Simulation summary

r2SCAN meta-GGA predicts that CrMo<sub>3</sub> (Immm, no. 71) (+2% (001) biaxial strain, out-of-plane dimension fixed) has a mean nearest-neighbor separation of 2.677 Å, a minimum first-shell coordination distance d<sub>min</sub> of Mo of 2.669 Å and a longest Mo–neighbour distance in the first coordination sphere of 2.727 Å. r2SCAN meta-GGA predicts that AsGa<sub>3</sub>PSb (C222<sub>1</sub>, no. 20) (lattice fixed to that of Al<sub>3</sub>PAsSb) has a mean nearest-neighbor separation of 2.446 Å and an average nearest-neighbor distance at the 4-coordinate Ga site of 2.503 Å. HSE06 hybrid DFT gives As<sub>4</sub>BeGe<sub>2</sub>Zn (I-4, no. 82) (+2.25% shear deformation between [100] and [001]) a mean nearest-neighbor separation of 2.333 Å, a minimum first-shell coordination distance d<sub>min</sub> of As of 2.263 Å and a longest As–neighbour distance in the first coordination sphere of 2.459 Å. r2SCAN meta-GGA predicts that SrCu3Zn2 (P6/mmm) (on the lattice of SrRh3Zn2) has a mean nearest-neighbor separation of 2.651 Å and an average nearest-neighbor distance at the 8-coordinate Cu site of 2.648 Å. r2SCAN meta-GGA gives ordered Mg<sub>0.5</sub>Cd<sub>0.5</sub>S<sub>0.5</sub>Te<sub>0.5</sub> (Pmm2, no. 25) (-4.5% (001) biaxial strain, out-of-plane dimension fixed) a mean nearest-neighbor separation of 2.502 Å, a minimum first-shell coordination distance d<sub>min</sub> of Te of 2.677 Å and a longest Te–neighbour distance in the first coordination sphere of 2.722 Å. r2SCAN meta-GGA predicts that Zr2CuSn (P4/mmm) (on the lattice of Ti2CuSn) has a mean nearest-neighbor separation of 2.808 Å and an average nearest-neighbor distance at the 12-coordinate Zr site of 2.854 Å. r2SCAN meta-GGA predicts that Ir6Zn3ZrAl2 (Immm) (+1.5% biaxial strain in the (100) plane, other dimensions held) has a mean nearest-neighbor separation of 2.629 Å, a minimum first-shell coordination distance d<sub>min</sub> of Zr of 2.728 Å and a longest Zr–neighbour distance in the first coordination sphere of 3.101 Å. HSE06 hybrid DFT gives C<sub>2</sub>GeN<sub>4</sub> (Pn-3m, no. 224) (lattice fixed to that of SiC<sub>2</sub>N<sub>4</sub>) a mean nearest-neighbor separation of 1.248 Å and an average nearest-neighbor distance at the 4-coordinate Ge site of 1.701 Å. HSE06 hybrid DFT predicts that GaN<sub>3</sub>Sc<sub>2</sub> (I4/mmm, no. 139) (+2% (001) biaxial strain, out-of-plane dimension fixed) has a mean nearest-neighbor separation of 2.135 Å, a minimum first-shell coordination distance d<sub>min</sub> of Sc of 2.134 Å and a longest Sc–neighbour distance in the first coordination sphere of 2.311 Å. r2SCAN+rVV10 gives HfS<sub>2</sub>Te<sub>2</sub>V (P-6m2, no. 187) (lattice fixed to that of HfMoS<sub>2</sub>Te<sub>2</sub>) a mean nearest-neighbor separation of 2.628 Å and an average nearest-neighbor distance at the 6-coordinate V site of 2.693 Å. r2SCAN meta-GGA predicts that Mg<sub>5</sub>O<sub>6</sub>Zn (R32, no. 155) (+1% (0001) biaxial strain, out-of-plane dimension fixed) has a mean nearest-neighbor separation of 2.024 Å, a minimum first-shell coordination distance d<sub>min</sub> of Mg of 2.021 Å and a longest Mg–neighbour distance in the first coordination sphere of 2.105 Å. HSE06 hybrid DFT predicts that AgBr<sub>6</sub>Ca<sub>2</sub>Li (R3, no. 146) (+4.5% axial strain along [1-100] at fixed cross-section) has a mean nearest-neighbor separation of 2.796 Å, a minimum first-shell coordination distance d<sub>min</sub> of Br of 2.685 Å and a longest Br–neighbour distance in the first coordination sphere of 3.271 Å. r2SCAN meta-GGA predicts that GePdSr<sub>2</sub> (Amm2, no. 38) (lattice fixed to that of Ba<sub>2</sub>PdGe) has a mean nearest-neighbor separation of 2.885 Å and an average nearest-neighbor distance at the 13-coordinate Sr site of 3.762 Å. r2SCAN meta-GGA gives Hf4AsGaN2 (P-6m2) (on the lattice of Hf4AuGaN2) a mean nearest-neighbor separation of 2.415 Å and an average nearest-neighbor distance at the 12-coordinate As site of 2.983 Å. r2SCAN meta-GGA predicts that Ba<sub>2</sub>LaO<sub>6</sub>Sb (Fm-3m, no. 225) (lattice fixed to that of Ba<sub>2</sub>YSbO<sub>6</sub>) has a mean nearest-neighbor separation of 2.186 Å and an average nearest-neighbor distance at the 6-coordinate La site of 2.271 Å. r2SCAN meta-GGA predicts that InGaAlAs3 (Cc) (on the lattice of InGaAlP3) has a mean nearest-neighbor separation of 2.395 Å and an average nearest-neighbor distance at the 4-coordinate As site of 2.431 Å. r2SCAN meta-GGA predicts that SrAg2P4 (I4/mmm) (on the lattice of SrPd2P4) has a mean nearest-neighbor separation of 2.373 Å and an average nearest-neighbor distance at the 4-coordinate Ag site of 2.405 Å. r2SCAN meta-GGA gives O<sub>5</sub>Ta<sub>2</sub> (Pmmn, no. 59) (+1.6% (100) biaxial strain, out-of-plane dimension fixed) a mean nearest-neighbor separation of 1.897 Å, a minimum first-shell coordination distance d<sub>min</sub> of O of 1.840 Å and a longest O–neighbour distance in the first coordination sphere of 2.239 Å. r2SCAN meta-GGA predicts that Cu2ScAlSe4 (I-42m) (+1.5% biaxial strain in the (001) plane, other dimensions held) has a mean nearest-neighbor separation of 2.452 Å, a minimum first-shell coordination distance d<sub>min</sub> of Sc of 2.610 Å and a longest Sc–neighbour distance in the first coordination sphere of 2.610 Å. r2SCAN meta-GGA gives Y2Zn2AsSbO2 (P4mm) (on the lattice of La2Zn2AsSbO2) a mean nearest-neighbor separation of 2.472 Å and an average nearest-neighbor distance at the 4-coordinate Y site of 2.305 Å. HSE06 hybrid DFT predicts that VO2F (Imma) (on the lattice of TaO2F) has a mean nearest-neighbor separation of 1.937 Å and an average nearest-neighbor distance at the 6-coordinate V site of 1.973 Å. r2SCAN meta-GGA predicts that tetragonal RbK4CuO2Te (P4/mmm, tetragonal) (at the lattice parameters of RbK4CuO2Se) has a mean nearest-neighbor separation of 2.475 Å and an average nearest-neighbor distance at the 12-coordinate Te site of 3.631 Å. r2SCAN meta-GGA gives MgNY<sub>3</sub> (Pm-3m, no. 221) (+3% (001) biaxial strain, out-of-plane dimension fixed) a mean nearest-neighbor separation of 2.682 Å, a minimum first-shell coordination distance d<sub>min</sub> of Mg of 3.503 Å and a longest Mg–neighbour distance in the first coordination sphere of 3.554 Å. r2SCAN meta-GGA gives ordered Mg<sub>0.5</sub>Cd<sub>0.5</sub>S<sub>0.25</sub>Te<sub>0.75</sub> (Cm, no. 8) (-3.6% (001) biaxial strain, out-of-plane dimension fixed) a mean nearest-neighbor separation of 2.595 Å, a minimum first-shell coordination distance d<sub>min</sub> of S of 2.461 Å and a longest S–neighbour distance in the first coordination sphere of 2.541 Å. r2SCAN+rVV10 predicts that GeSe (Cmcm, no. 63) (lattice fixed to that of GeTe) has a mean nearest-neighbor separation of 2.451 Å and an average nearest-neighbor distance at the 2-coordinate Se site of 2.451 Å. DFT (PBEsol) gives perovskite O<sub>3</sub>RuY (+2.4% (010) biaxial strain, out-of-plane dimension fixed) a mean nearest-neighbor separation of 2.097 Å, a minimum first-shell coordination distance d<sub>min</sub> of Ru of 2.027 Å and a longest Ru–neighbour distance in the first coordination sphere of 2.102 Å. r2SCAN+D3(BJ) predicts that TaZr2S6 (P-3m1) (on the lattice of TaZr2Se6) has a mean nearest-neighbor separation of 2.559 Å and an average nearest-neighbor distance at the 3-coordinate S site of 2.559 Å. r2SCAN meta-GGA predicts that Cd<sub>3</sub>Hg<sub>4</sub>Mg<sub>4</sub>Zn (P-43m, no. 215) (lattice fixed to that of Mg<sub>4</sub>ZnCd<sub>3</sub>In<sub>4</sub>) has a mean nearest-neighbor separation of 2.780 Å and an average nearest-neighbor distance at the 10-coordinate Hg site of 3.131 Å. DFT (PBEsol) gives MnPd5 (P-62m) (+4.5% shear strain between [1-100] and [11-20]) (remark: not the ground state) a mean nearest-neighbor separation of 2.677 Å, a minimum first-shell coordination distance d<sub>min</sub> of Mn of 2.673 Å and a longest Mn–neighbour distance in the first coordination sphere of 2.803 Å. r2SCAN meta-GGA predicts that ordered ZnZr<sub>0.5</sub>Ti<sub>0.5</sub> (P4mm, no. 99) (lattice fixed to that of Mg<sub>2</sub>ZrTi) has a mean nearest-neighbor separation of 2.987 Å and an average nearest-neighbor distance at the 12-coordinate Zn site of 3.145 Å. r2SCAN meta-GGA gives Cu3Au-type CdPt<sub>3</sub> (lattice fixed to that of Pt<sub>3</sub>Ag) a mean nearest-neighbor separation of 2.805 Å and an average nearest-neighbor distance at the 12-coordinate Cd site of 2.805 Å. r2SCAN meta-GGA gives InTaSe4 (P2/c) (+2% uniaxial strain along [100], other dimensions held) a mean nearest-neighbor separation of 2.562 Å, a minimum first-shell coordination distance d<sub>min</sub> of In of 2.687 Å and a longest In–neighbour distance in the first coordination sphere of 2.880 Å.